First-principles data

When an Ag-for-Ru substitution (8-fold site) in Ru3Ga4 (space group C2/m) (6.67% Ag doping, -0.5% biaxial strain in the (100) plane) is calculated with PBEsol, the electronic density of states near the Fermi level (within about 0.4 eV) is 0.687 states/eV per atom.
When a neutral Si vacancy defect (site 3 of 8) in HfTi2TaSi8 (space group Pm) (24-atom supercell, elemental reference states) is calculated with PBEsol (remark: doubtful: it includes the strain energy of another functional's geometry), the formation energy is 1.33 eV.
When neutral interstitial Zn in ordered Cd0.75Zn0.25S (space group P-42m) (biaxially strained by -0.5% in the (001) plane, supercell of 32 atoms, pure-element chemical potentials) is calculated with PBE (remark: doubtful: it includes the strain energy of another functional's geometry), the formation energy is 2.51 eV.
When AlSb is calculated with PW91, the calculated lowest direct band-gap energy E_dir is 1.441 eV. In the lab, it shows a smallest direct gap of 2.2 eV (Gamma-point gap).
We ran PBEsol on neutral Ir on the Li site in LiIrGa2 (space group I4/mmm) ((001)-oriented, in-plane biaxial strain of +1.5%, supercell size 32 atoms) and found that its mean outward displacement of first-shell atoms from the defect site is -0.007 Å and its maximum change in position of a host atom is 0.052 Å.
When the (110) surface of gamma-TiAl (space group P4/mmm) (14.0 Å film) is calculated with PBE, the E_vac − EF is 4.05 eV.
We ran PBE on a (110) slab of Ta2NbRu3 (space group P4/mmm) (8.6 Å slab) and found that its electronic density of states near the Fermi level (within about 0.2 eV) is 0.624 states/eV per atom.
When an Ag-for-Pt substitution in Mo6IrPt (space group Pm-3) (1 out of 4) is calculated with r²SCAN, the substitution energy is 2.10 eV.
When ordered Sn0.25Ge0.75O2 (space group C2/m) is calculated with MACE-MPA-0 (machine-learned potential), the cell volume per atom is 10.4 Å3/atom.
We ran PBEsol on GaAl5SbAs5 (space group Pm) and found that its density is 4.064 g cm⁻³, its nearest-neighbor distance averaged over all atoms is 2.471 Å, its unit-cell edge length a is 7.050 Å, its b-axis length is 4.076 Å, its length of lattice vector c is 9.968 Å and its cell angle beta (conventional cell) is 90.09 °.
We ran RPBE on a (10-10) slab of AuZn (space group P6_3/mmc) (13.6 Å slab) and found that its calculated bandgap is 0.00 eV. As measured, bulk AuZn (CsCl type, Pm-3m) has a band gap of 0 eV (a metal, no gap).
When InBP2 (space group R3m) is calculated with PBE+D3(BJ) (remark: doubtful: it includes the strain energy of another functional's geometry), the formation energy is 0.14 eV/atom.
We ran PBE on a (001) slab of B20 CoGe (4.6 Å slab) (remark: doubtful: it includes the strain energy of another functional's geometry) and found that its γ_surf is 1.23 J/m².
We ran r²SCAN on a (100) slab of Li2Sn5 (space group P4/mbm) (15.3 Å slab) and found that its E_vac − EF is 3.77 eV.
We ran PBEsol on SnPbAl4O8 (space group Pm) and found that its formation energy is -2.50 eV/atom.
When a 2D form of NbSSe (space group R3m) (1 ML) is calculated with PBE+D3(BJ), the cleavage energy Ecl is 0.58 J/m².
We ran PBE+D3(BJ) on a (11-20) slab of HgCd2S2Se (space group P3m1) (6.3 Å slab) and found that its valence band maximum below the vacuum level is 5.60 eV.
We ran PBE on the (100) surface of SrCuNiAs2 (space group I-4m2) (4.1 Å film) and found that its calculated bandgap is 0.00 eV.
We ran PBE on a (10-10) slab of MgCd2Zn3O6 (space group P31m) (10.2 Å slab) and found that its γ_surf is 0.72 J/m².
When an Au-for-Cd substitution in PbCdSeTe (space group R3m) (14.3% Au doping, -0.5% biaxial strain in the (0001) plane) is calculated with PBE, the unit-cell edge length a is 4.331 Å, the length of lattice vector c is 21.46 Å, the average distance from the dopant site to its 6 nearest neighbors is 2.930 Å and the ΔV/V (per-atom volumes) is -0.010 %.
We ran TPSS on the (110) surface of InN (space group F-43m) (12.5 Å film) and found that its electron affinity χ is 4.71 eV. Experimentally, InN (P63mc) has an electron affinity of 5.8 eV (approximate).
We ran HSE06 on a 2D form of ordered Hf0.5Zr0.5Se2 and found that its electron affinity χ is 4.91 eV.
We ran r²SCAN on LaCu2InO4 (space group P-1) and found that its unit-cell edge length a is 3.594 Å, its b-axis length is 6.067 Å and its length of lattice vector c is 6.208 Å.
We ran PBE on a C-for-N substitution (next to 3 Al and 1 Ga) in Ga2AlN3 (space group P3m1) (1 out of 12) (remark: doubtful: the moment doesn't fit the electron count, so bands are partly filled on this k-mesh) and found that its total magnetization of the cell is 0.506 Bohr magnetons and its largest atomic spin magnetic moment is 0.147 Bohr magnetons.